Computed values

Within ωB97M-V//ωB97X-D3(BJ), gaseous Ru(SiCl3)Cl3 is found to have a singlet–triplet energy difference (triplet minus singlet) of 5.8 kJ mol⁻¹.